Computed values

r²SCAN run on ZrPd2Al5 (I4/mmm) finished: reflectance at 450 nm = 53 %, reflectance at 550 nm = 56 %, reflectance at 633 nm = 56 %, reflectance at 650 nm = 56 %
r²SCAN run on La₂Ni₃IrGe₄ (P4mm, #99) finished: lanthanum 5d occupation number per atom = 2.2, occupied La 5d band center relative to the Fermi level = -2.86 eV, lanthanum 4f occupation number per atom = 0.2, occupied La 4f band center relative to the Fermi level = -1.91 eV, nickel 3d occupation number per atom = 8.9, occupied Ni 3d band center relative to the Fermi level = -1.94 eV
r²SCAN run on Ta₆NiSn₂ (P6̄2m, #189) finished: real relative permittivity (n² − k²) at 633 nm = 2.8, imaginary part of the relative permittivity at 633 nm = 23
r²SCAN run on BaCa2Mg3 (P4/mmm) finished: Bader volume averaged over Ba sites = 35.4 Å3, Bader volume averaged over Ca sites = 18.8 Å3, Bader volume averaged over Mg sites = 44.9 Å3